Compound, Space group, Case, expt., Theory, Remark, Result
TaMo, "C2/m, No. 12", "(100) surface, 7.9 Å thin film", -, HISS, doubtful: it includes the strain energy of another functional's geometry, surface energy γ 3.38 J/m²
HgZn3S3Te, "R3m, No. 160", "neutral point defect Va_Zn (site 2 of 3), pure-element reservoirs, 32-atom supercell", -, r²SCAN, doubtful, formation energy E_f 1.61 eV
Cd2OSe, Pnma, "(100) surface, 6.0 Å film", -, GGA-PBEsol, -, ionization potential 4.96 eV
AgCd2AlO4, I-42m, "(100) surface, 10.1 Å film", -, r²SCAN+rVV10, -, calculated minimum direct band gap 0.627 eV
TiCoAl5, "P4/mmm, No. 123", -, -, GGA-PBEsol, -, mean atomic volume 15.0 Å³ per atom
ordered Cd0.5Zn0.5Se, "I-42d, No. 122", "point defect S_Se, 1/16 substitution", -, r²SCAN, -, energy of substitution -0.17 eV
chalcopyrite AgGaS2, -, -, band gap = 2.55 eV (chalcopyrite), DD-r²SCANH, -, calculated largest energy gap near the Fermi level 2.606 eV; calculated occupied-unoccupied gap 2.606 eV
HfZr2, "Cmcm, No. 63", "(001) surface, 7.6 Å thin film", -, r²SCAN, -, surface energy γ 1.86 J/m²
ordered MgS0.2Te0.8, "Imm2, No. 44", -, -, SCAN, doubtful: it includes the strain energy of another functional's geometry, formation energy from the elements -1.10 eV per atom
NaAcPb2S4, "I4/mmm, No. 139", "(100) surface, 11.8 Å thin film", -, GGA-PBEsol, -, electron affinity (EA) 2.83 eV
K2CdAsH, "P2_1/m, No. 11", "neutral point defect Cd_i, cell size N_atoms = 30", -, BLYP+D3, -, calculated largest energy gap near the Fermi level 0.991 eV; calculated occupied-unoccupied gap 0.991 eV
Rb2MnHgCl6, "I4/mmm, No. 139", "point defect Br_Cl, 1/18 substitution", -, r²SCAN, not the ground state, cell spin magnetic moment 15 Bohr magnetons; maximum spin magnetic moment on a single atom 4.496 Bohr magnetons
double perovskite MgLa2ZrO6, -, "(010) surface, 8.6 Å thin film", -, HSE, -, electron affinity (EA) 1.78 eV
MgTi2Pd9, "P4/mmm, No. 123", "neutral point defect Va_Pd (site 3 of 4), cell size N_atoms = 48", -, HSE, -, DOS near EF (about ±0.4 eV) 0.312 states/eV per atom
Sr6Zn5Al, Cmmm, "(100) surface, 8.1 Å film", -, PET-OMAD-S (machine-learned potential), -, surface energy γ 0.49 J/m²
VTe5, Cmcm, -, -, rVV10, -, DOS near EF (about ±0.4 eV) 0.406 states/eV per atom; maximum spin magnetic moment on a single atom 1.248 Bohr magnetons